Crystal, Symmetry, Case, Theory, Calculated width of the largest electronic gap close to EF [eV], Calculated E_LUMO − E_HOMO [eV]
monoclinic CdO7Zn6, #5, "V_O (q = 0) (site 3 of 4), 28 atoms per supercell", GAM, 1.610, 1.610